At the HSE03 level, the (010) surface of BiSb3S2Te4 (Cm) (8.3 Å film) shows a computed minimum direct band gap of 1.375 eV. According to HSE06@PBE, zircon-type hafnium silicate(110) surface (t_film = 7.0 Å) has an electron affinity (EA) of 3.1 eV. At the PBE level, α-titanium shows a DOS within ~0.2 eV of E_F of 1.092 states/eV per atom and an average v_F of 2.714 10⁵ m/s. At the PBEsol level, a neutral vacancy on the La sublattice in trigonal lanthanum yttrium oxide (P3m1) (30-atom host supercell) shows a total magnetization of the cell of 2.999 μB and a largest local magnetic moment (spin contribution) of 0.239 μB.